Calculated properties

RuInSn<sub>2</sub> intermetallic (space group Cmcm)
functional: r²SCAN
absorption of a small sphere in water (400 to 700 nm): 8.5 μm²/μm³
absorption of a small sphere in water (700 to 1350 nm): 4.1 μm²/μm³

barium calcium chromium oxide (Ba<sub>2</sub>CaCrO<sub>6</sub>) (space group Fm-3m)
functional: r²SCAN
distance to the next valence band: 0.00 eV

Cs<sub>2</sub>HBr (space group R3m)
functional: r2SCAN+rVV10
energy above hull: 51 meV/atom
cohesive energy: 2.47 eV/atom
density: 3.75 g/cm³

BaSnP2Se8 (space group P-3)
functional: r2SCAN+rVV10 shifted to the HSE06 gap
refractive index at long wavelengths: 3.13
electronic permittivity: 9.79
refractive index at 589 nm: 3.06
birefringence at long wavelengths: 0.052
birefringence at 589 nm: 0.711
onset of direct absorption at 1 per μm: 1.15 eV

orthorhombic Ag₃RuCl₈ (space group C222)
functional: r2SCAN+rVV10
states at the Fermi level: 0.40 per eV per atom

Ca<sub>2</sub>AgAu<sub>3</sub>Al<sub>4</sub> intermetallic (space group P-4m2)
functional: r²SCAN
states at the Fermi level: 0.42 per eV per atom

AuNpO<sub>2</sub>(TeO<sub>3</sub>)<sub>2</sub> (space group C2/m)
functional: r2SCAN shifted to the HSE06 gap+SOC
calculated onset above band gap: 0.00 eV
onset of direct absorption at 10 per μm: 1.39 eV
direct absorption at 589 nm: 5.8 per μm
efficiency of an ideal solar cell 0.5 μm thick by direct absorption: 33.0 %

lanthanum tantalum iridium germanide (La<sub>2</sub>TaIr<sub>4</sub>Ge<sub>3</sub>) (space group P-4m2)
functional: r²SCAN
states at the Fermi level per eV per atom of its element (La 5d): 0.81
states at the Fermi level per eV per atom of its element (La 4f): 0.11
states at the Fermi level per eV per atom of its element (Ta 5d): 1.59
states at the Fermi level per eV per atom of its element (Ir 5d): 0.37
states at the Fermi level per eV per atom of its element (Ge 4s): 0.034
states at the Fermi level per eV per atom of its element (Ge 4p): 0.28